DFT results

compound & symmetry & case & theory & remark & result \\
\hline
MgNb2Rh3 & P4/mmm & (110) surface, 8.2 Å film & optB88-vdW & - & vacuum work function 4.66 eV \\
Rh3Cu & I4/mmm & (100) surface, 7.5 Å film & optB88-vdW & - & electronic DOS in a window of about ±0.2 eV centered on the Fermi energy 1.801 states/eV per atom \\
Zr$_3$Ti$_3$GeSi$_2$ & P$\bar{6}$2m & - & r2SCAN & - & lattice parameter along the a axis 7.072 angstrom; unit-cell parameter c 3.695 angstrom; ρ$_{calc}$ 5.666 g/cc; average distance from each atom to its closest neighbor 2.684 angstrom; average distance from Ti to its 12 nearest neighbors 2.940 angstrom \\
MgTaRuIr & F-43m & Li substituting for Mg, 1 in 8 & rev-vdW-DF2 & doubtful: it includes the strain energy of another functional's geometry & substitutional energy 0.37 eV \\
LaYAgZn & P4mm & Sr substituting for Y, 1 in 8 & PET-OMat-S (machine-learned potential) & - & substitutional energy 0.49 eV \\
TiCl$_2$ & Fmm2 & Zr-for-Ti substitution (Zr$_{\mathrm{Ti}}$), 1 out of 12 & SevenNet-l3i5 (machine-learned potential) & doubtful: it includes the strain energy of another functional's geometry & substitutional energy -0.66 eV \\
Nb$_5$WMn$_4$ & P4/mmm & (110)-oriented surface, 4.3 Å slab & SevenNet-0 (machine-learned potential) & - & surface energy γ 2.55 J/m2 \\
SrCuBiS$_3$ & Cmcm & neutral Cu antisite on the Sr site (Cu$_{\mathrm{Sr}}$), 36 atoms per supercell & HSE06 & - & calculated energy gap between occupied and unoccupied states 1.123 eV; net spin magnetic moment per cell 1 Bohr magnetons; largest single-site spin moment (m$_{max}$) 0.389 Bohr magnetons \\